formula	system	functional	remark	O 1s chemical shift in binding energy, referenced to the average of all O sites in the defect-free film [eV]
In-Ga-Zn oxide (amorphous, 10:1:1 metal atomic ratio)	O atom (of a hydroxyl; neighbours Zn at 2.08 Å (which has 4 O), In at 2.18 Å (5 O), In at 2.35 Å (6 O); H at 0.985 Å; 0.99 Å from the defect) at interstitial H (charge +1; as a hydroxyl; nearest metals In at 2.5 Å, In at 2.7 Å, Zn at 2.7 Å, In at 2.9 Å and In at 3.1 Å)	LAK ΔSCF on r2SCAN geometries	a learned potential made the glass; without the cell's charged background, about 0.2 eV higher per unit of positive charge	2.03